1. Cs1 Fe2 O4 (space group Cm): r2SCAN+U volume 18.2 Å³ per atom